Simulation summary

We ran B3LYP-D4/C-PCM on the third saddle point along the aqueous acidic hydrolysis path of the Si-N bond of Si(NH2)3-NH2 (cluster model for silicon nitride) with H3O⁺ (2 further explicit waters, etchant at 1 mol/L, associative path; at this point: Si-N breaks) and found that its Si-N bond distance (bond to the leaving group) is 2.736 Å and its imaginary frequency (absolute value) is 103 1/cm.